* hydroxylated monoclinic HfO2(001) with a bridging OH coverage of 7.6 per nm², in which 7.6 OH per nm² have been replaced by F, surface area of 1.05 nm² per cell: r2SCAN+rVV10 (remark: from a provisional projection) mean F-Hf ICOHP for added F bonded to 2 Hf -4.04 eV, ICOBI_avg (F–Hf) for added F with 2 F–Hf bonds 0.41